DFT results

- KRbSe₂O₈F₂ (#1), ε_biax = -3% in the (010) plane: HSEsol theoretical minimum vertical band gap 5.212 eV
- Mg₂Sc₂O₅ (#194): HSE06 theoretical minimum vertical band gap 5.166 eV, direction-averaged hole mass mh (harmonic mean) 1.543 m_e
- wurtzite InSb, under 1 GPa pressure: r²SCAN theoretical minimum vertical band gap 0.175 eV; vs lab value: InSb (sphalerite, F-43m) at ambient pressure: band gap = 0.17 eV (300 K, direct)
- MgCdSe2 (Amm2), +1% biaxial strain in the (100) plane, other dimensions held: DD-r2SCANH theoretical minimum vertical band gap 2.859 eV, median optical transition energy 7.149 eV
- HfTiS4 (P-3m1): rVV10 (remark: doubtful: the gap is so narrow that the bands may be crossed or inverted) theoretical minimum vertical band gap 0.280 eV
- Pb₄Cd₂Se₃Te₃ (#8): TM theoretical minimum vertical band gap 0.874 eV
- Zn2Pb3SnS6 (P3m1): N12-SX (remark: doubtful: the gap is so narrow that the bands may be crossed or inverted) theoretical minimum vertical band gap 0.879 eV
- KC₂N₂I (#12), uniaxially strained by +2% along [010]: DD-RSH-CAM theoretical minimum vertical band gap 8.167 eV
- Cd₂Sn₄Se₅Te (#156), keeping the Pb₂Sn₄Se₅Te lattice: HSE06 theoretical minimum vertical band gap 0.792 eV
- Mn₆Te₅S (#146), +1.6% uniaxial deformation along [11-20], cell otherwise fixed: HSE06 theoretical minimum vertical band gap 1.696 eV, maximum atom-resolved spin moment 4.564 μB, energy relative to the unstrained structure 1.661 meV atom⁻¹, applied uniaxial stress (σ > 0 for tension) 1.379 GPa
- AgHf2N3 (P-3m1): DD-PBE0 theoretical minimum vertical band gap 2.737 eV
- ordered MgS₀.₁₂₅Se₀.₈₇₅ (#156): HSE06 theoretical minimum vertical band gap 3.718 eV, direction-averaged hole mass mh (harmonic mean) 0.740 m_e